DFT results

compound, system, theory, remark, result
atomic Cl adsorbed on Al-terminated D023-ZrAl3(110), -, rev-vdW-DF2, this method missed its lab check, "adsorption energy, with more negative values meaning stronger binding -4.11 eV; ΔE_form (ref. HCl(g) and H₂(g)) -1.83 eV"
"Ru(CO)₄* on CsCl-structured RuSi(110), Ru/Si-terminated, precovered with 14.4 Si nm⁻²", 0.97 nm² cell, r2SCAN+rVV10//rev-vdW-DF2, the same calculation in rev-vdW-DF2 missed its lab check on clean surfaces; an adsorbed state may be short-lived, "adsorption energy, with more negative values meaning stronger binding -2.42 eV"
H₂O adsorbate on Ru(0001) with a preadsorbed chd density of 1.9 nm⁻², "1.59 nm² cell, chd: 1,3-cyclohexadiene", rev-vdW-DF2, this method missed its lab check on clean surfaces, "adsorption energy, with more negative values meaning stronger binding -0.52 eV"
"MeOH adsorbed on hydroxylated monoclinic ZrO2(001), with 7.5 bridging OH per nm²", "coverage 0.93 per nm², intact", ωB97M-V//r2SCAN+rVV10, not checked against measurements, Ead (negative values indicate attraction to the surface) -1.08 eV
SiH3Cl adsorbed on Co/Si-terminated CoSi(100) precovered with 1.9 (EtCp) per nm², 1.56 nm² cell, rev-vdW-DF2, this method missed its lab check on clean surfaces; it may split as it lands, "adsorption energy, with more negative values meaning stronger binding -1.64 eV"
"SiHMe3 adsorbed on GaN(0001), with OH on three in four of the top Ga atoms and H2O on the rest", "coverage 0.95 per nm², intact", rev-vdW-DF2//r2SCAN+rVV10, "not checked against measurements; the slab has an unscreened polarization field; the surface is metastable, as it has a lower form", Ead (negative values indicate attraction to the surface) -0.30 eV
"adsorbed SiH₃CH₃ on tetragonal MoSi₂(112) (Si termination, 5.6 I/nm² preadsorbed)", 1.24 nm² cell, optB88-vdW//rev-vdW-DF2, the same calculation in rev-vdW-DF2 missed its lab check on clean surfaces; the surface itself rearranges; the search may have missed a lower arrangement of the layer, "adsorption energy, with more negative values meaning stronger binding -0.39 eV; ΔE_ads relative to the clean surface (positive = weaker adsorption) -0.01 eV"
Ru(acac)2(CO)2 adsorbed on Al-terminated RuAl(100) precovered with 4.3 C2H5 per nm², "1.61 nm² cell, acac: acetylacetonate", optB88-vdW//rev-vdW-DF2, the same calculation in rev-vdW-DF2 missed its lab check on clean surfaces, "adsorption energy, with more negative values meaning stronger binding -1.97 eV"
"acetylacetone (enol) adsorbed on Si(100)-(2×1), with one Br on each dimer atom", "coverage 0.85 per nm², intact", rev-vdW-DF2//r2SCAN+rVV10, not checked against measurements, Ead (negative values indicate attraction to the surface) -0.42 eV